Simulation summary

- BiVSe4 in Cm: PET-OMat-S (machine-learned potential) formation energy per atom -0.29 eV atom⁻¹
- Ge4S7Se in R3m: DFT-PBE formation energy per atom -0.15 eV atom⁻¹
- B2NP in P3m1: PET-OMat-S (machine-learned potential) formation energy per atom -0.28 eV atom⁻¹
- HZO (HfZrO4) in P-4m2: BLYP formation energy per atom -3.63 eV atom⁻¹
- Ga6P2AsSb3 in Pm: DFT-PBEsol formation energy per atom -0.19 eV atom⁻¹
- ZrSn3Se5Te3 in P3m1: DFT-r2SCAN (remark: doubtful: it includes the strain energy of another functional's geometry) formation energy per atom -0.56 eV atom⁻¹
- Ba3Mg2Hf3Sb10 in Amm2: MS2 (remark: doubtful: it includes the strain energy of another functional's geometry) formation energy per atom -0.41 eV atom⁻¹
- InScF6 in P-3m1: SevenNet-l3i5+D3(BJ) (machine-learned potential) formation energy per atom -3.20 eV atom⁻¹
- Mn5CdTe in P4/mmm: DFT-PBEsol formation energy per atom 0.38 eV atom⁻¹
- bismuth scandate (BiScO3) in P3m1: LAK formation energy per atom -2.39 eV atom⁻¹
- Bi2Te2S in R3m: r2SCAN+rVV10 (remark: doubtful: it includes the strain energy of another functional's geometry) formation energy per atom -0.30 eV atom⁻¹
- PbTaVS6, 2D sheet: DFT-r2SCAN (remark: doubtful: it includes the strain energy of another functional's geometry) formation energy per atom -0.76 eV atom⁻¹